Calculated properties

When NiPt2O6 [P-31m] is calculated with r2SCAN+U, the magnetic moment is 0.4 μB/atom.
When CaNiCuP2 [#119] is calculated with r2SCAN, the unscreened free-carrier plasma energy ħω_p is 4.30 eV, the ħω of the lowest plasmon is 17.65 eV, the −ε_1/ε_2 at 633 nm is 0.10, the solar energy absorption of an opaque layer is 53 %, the visible light transmittance of a 10 nm film is 43 % and the spectral width of the hyperbolic regime is 0.07 eV.
We ran r2SCAN+rVV10 on K4Au2SbAs [#38] and found that its volume per atom is 31 Å³/atom.
When Y(OH)2I [#11] is calculated with r2SCAN+rVV10, the elastic modulus c46 is 1.4 GPa.